formula, symmetry, theory, formation energy [eV/atom]
orthorhombic ZnScAlO4 (zinc scandium aluminum oxide), Imma, PBEsol, -2.8
monoclinic Ga2AlN3 (gallium aluminum nitride), Cc, PBEsol, -0.9